First-principles data

r2SCAN+rVV10 predicts that a (110) slab of C₁₂H₁₂HoNaO₁₂ (#20) (outermost layer 2 H (out of H₂O), subsurface O (out of H₂O) and H) has a surface energy σ of 0.29 J/m2.
r2SCAN gives a (001) slab of IrAl₄Ge (#141) (outermost layer half a plane of Al, subsurface IrGe) a surface energy σ of 1.77 J/m2.
r2SCAN gives the (010) surface of GaVO4 (Cmcm) (ending in half a plane of Ga over 2 O) a surface energy σ of 0.62 J/m2.
r2SCAN gives the (10-14) surface of nitratine (NaNO3) (R-3c) (ending in O over NaNO) a surface energy σ of 0.20 J/m2.
r2SCAN gives a (010) slab of Zr₃Co (#63) (outermost layer Zr, subsurface 2 Zr) a surface energy σ of 1.49 J/m2.
r2SCAN gives a (100) slab of MgHfF₆ (#225) (outermost layer half a plane of F, subsurface MgHfF₄) a surface energy σ of 0.42 J/m2.
r2SCAN gives the (20-1) surface of Co3Si4 (C2/m) (ending in Si over Si and Co) a surface energy σ of 1.59 J/m2.
r2SCAN gives a (111̄) slab of monoclinic LaSc₃(BO₃)₄ (#15) (outermost layer O, subsurface 2 O) a surface energy σ of 0.88 J/m2.
r2SCAN+rVV10 gives a (001) slab of C₆H₈Cl₂O₄Pb₂ (#14) (outermost layer Cl (out of HOCl), subsurface PbH (out of PbHCO), half a plane of H, HCl (out of HOCl), O (out of HOCl), half a plane of H, CO (out of PbHCO), C, C, C, C, PbHCO, 2 H, HOCl, HO (out of HOCl) and 2 H) a surface energy σ of 0.36 J/m2.
r2SCAN predicts that the (100) surface of Zn4B6O12S (I-43m) (ending in half a plane of B over 2 Zn) has a surface energy σ of 1.75 J/m2.
r2SCAN predicts that a (110) slab of full-Heusler Ni₂ZrIn (outermost layer Ni₂ZrIn, subsurface Ni₂ZrIn) has a surface energy σ of 1.62 J/m2.
r2SCAN+rVV10 predicts that a (010) slab of Ba₂LaInTe₅ (#36) (outermost layer Te, subsurface Te) has a surface energy σ of 0.44 J/m2.
r2SCAN gives the (110) surface of Pd5Ge (C2/m) (ending in Pd over Pd and Ge) a surface energy σ of 1.42 J/m2.
r2SCAN gives the (10-1) surface of CaBiO3 (P21/c) (ending in O over O and O) a surface energy σ of 0.82 J/m2.
r2SCAN+rVV10 predicts that a (001) slab of ReOF₄ (#15) (outermost layer F (out of ReF₂), subsurface O, F, Re, 2 F, F, F, ReF (out of ReF₂), F, O, O, F, ReF₂, O, F, F, Re, F, 2 F, 2 F, F, Re, F, F, O, ReF₂ and F) has a surface energy σ of 0.22 J/m2.
r2SCAN predicts that a (110) slab of ErCu₄Au (#216) (outermost layer half a plane of Cu, subsurface ErCu₂Au) has a surface energy σ of 1.69 J/m2.